With optB88-vdW, we obtain for monoclinic Ga3In3P3Sb2As (Cm) (remark: doubtful: it includes the strain energy of another functional's geometry) a mixing energy relative to InGaPAs and InGaPSb in the P1 structure of -5.777 meV per atom.